Calculated properties

Mo2Nb2Se5S (space group Pm, #6) by DFT (PBE) => density of states within about 0.2 eV of the Fermi energy 0.429 states/eV per atom
BaNiS2 (space group P4/nmm), +2% uniaxial strain along [110], other dimensions held by DFT (PBEsol) => density of states within about 0.2 eV of the Fermi energy 0.511 states/eV per atom, E(ε) − E(0) 3.700 meV atom⁻¹, stress along the uniaxial loading direction (positive for tension) 2.948 GPa
Nb2Ti2HfN5 (space group R3m, #160) by DFT (PBE) (remark: doubtful) => density of states within about 0.2 eV of the Fermi energy 0.387 states/eV per atom
MnS (space group P63/mmc) by DFT (PBEsol) (remark: doubtful) => density of states within about 0.2 eV of the Fermi energy 0.367 states/eV per atom
Mg3Lu (space group Pm-3m, #221) by DFT (PBEsol) => density of states within about 0.2 eV of the Fermi energy 0.791 states/eV per atom, mean magnitude of the group velocity on the Fermi surface 5.299 10⁵ m/s
SnSb (space group P-6m2, #187) by DFT (PBE) => density of states within about 0.2 eV of the Fermi energy 0.530 states/eV per atom
CrYKO3 (space group Imm2, #44) by DFT (PBEsol) (remark: not the ground state) => density of states within about 0.2 eV of the Fermi energy 0.424 states/eV per atom, degree of spin polarisation around E_F 74.32 %, largest atomic spin magnetic moment 2.224 μB
α-Zr (space group P6_3/mmc, #194) by r2SCAN meta-GGA => density of states within about 0.2 eV of the Fermi energy 0.851 states/eV per atom, mean magnitude of the group velocity on the Fermi surface 3.756 10⁵ m/s
Zn2Na (space group P6/mmm, #191) by DFT (PBEsol) => density of states within about 0.2 eV of the Fermi energy 0.310 states/eV per atom, mean magnitude of the group velocity on the Fermi surface 10.05 10⁵ m/s, G_Hill 22.30 GPa, Hill-averaged Young's modulus 55.91 GPa, elastic stiffness c11 88.78 GPa, elastic stiffness c12 22.37 GPa
ordered Zr0.5Hf0.5N (space group P4/mmm, #123) by DFT (PBEsol) => density of states within about 0.2 eV of the Fermi energy 0.308 states/eV per atom, mean magnitude of the group velocity on the Fermi surface 10.11 10⁵ m/s
MoAlC2 (space group R-3m, #166), under 9 GPa pressure by SCAN => density of states within about 0.2 eV of the Fermi energy 0.357 states/eV per atom, mean magnitude of the group velocity on the Fermi surface 5.056 10⁵ m/s
AgCu2Sn (space group Fm-3m), +1.5% biaxial strain in the (111) plane by DFT-LDA => density of states within about 0.2 eV of the Fermi energy 0.233 states/eV per atom, mean magnitude of the group velocity on the Fermi surface 11.24 10⁵ m/s